Calculations on melt-quenched amorphous Si$_{0.29}$B$_{0.27}$Al$_{0.25}$Ge$_{0.19}$O$_{1.74}$ with r2SCAN+rVV10 (remark: a learned potential made the glass) yield a Cahill-Pohl minimum thermal conductivity at 300 K of 0.99 W/(m K), a Cahill-Pohl minimum thermal conductivity at high temperature of 1.1 W/(m K), a longitudinal speed of sound of 5.30 km/s and a transverse speed of sound of 3.01 km/s. With r2SCAN+rVV10, we obtain for melt-quenched amorphous Sb$_{0.6}$Te$_{0.4}$ (remark: a learned potential made the glass; its conductivities tend to be high) a Cahill-Pohl minimum thermal conductivity at 300 K of 0.25 W/(m K), a Cahill-Pohl minimum thermal conductivity at high temperature of 0.25 W/(m K), a longitudinal speed of sound of 2.29 km/s and a transverse speed of sound of 1.24 km/s. Calculations on melt-quenched amorphous Zn$_{0.64}$Ge$_{0.3}$In$_{0.06}$O$_{1.33}$ with r2SCAN+rVV10 (remark: a learned potential made the glass) yield a Cahill-Pohl minimum thermal conductivity at 300 K of 0.95 W/(m K), a Cahill-Pohl minimum thermal conductivity at high temperature of 1.1 W/(m K), a longitudinal speed of sound of 5.03 km/s and a transverse speed of sound of 2.50 km/s. Calculations on amorphous As46Se54 with r2SCAN+rVV10 (remark: a learned potential made the glass; its conductivities tend to be high) yield a Cahill-Pohl minimum thermal conductivity at 300 K of 0.27 W/(m K), a Cahill-Pohl minimum thermal conductivity at high temperature of 0.28 W/(m K), a longitudinal speed of sound of 2.28 km/s and a transverse speed of sound of 1.20 km/s. With r2SCAN+rVV10, we obtain for amorphous Hf58Ge30Si12 oxide (remark: a learned potential made the glass) a Cahill-Pohl minimum thermal conductivity at 300 K of 0.86 W/(m K), a Cahill-Pohl minimum thermal conductivity at high temperature of 0.94 W/(m K), a longitudinal speed of sound of 4.59 km/s and a transverse speed of sound of 2.44 km/s. Calculations on amorphous Ge31Sb23As8Te38 with r2SCAN+rVV10 (remark: a learned potential made the glass; its conductivities tend to be high) yield a Cahill-Pohl minimum thermal conductivity at 300 K of 0.30 W/(m K), a Cahill-Pohl minimum thermal conductivity at high temperature of 0.30 W/(m K), a longitudinal speed of sound of 2.58 km/s and a transverse speed of sound of 1.41 km/s. With r2SCAN+rVV10, we obtain for amorphous Ta52Ti21Ge20Nb7 oxide (remark: a learned potential made the glass) a Cahill-Pohl minimum thermal conductivity at 300 K of 0.80 W/(m K), a Cahill-Pohl minimum thermal conductivity at high temperature of 0.87 W/(m K), a longitudinal speed of sound of 4.25 km/s and a transverse speed of sound of 2.37 km/s. Calculations on melt-quenched amorphous Sn$_{0.31}$In$_{0.3}$Ga$_{0.22}$W$_{0.17}$O$_{1.91}$ with r2SCAN+rVV10 (remark: a learned potential made the glass) yield a Cahill-Pohl minimum thermal conductivity at 300 K of 0.85 W/(m K), a Cahill-Pohl minimum thermal conductivity at high temperature of 0.94 W/(m K), a longitudinal speed of sound of 4.59 km/s and a transverse speed of sound of 2.40 km/s.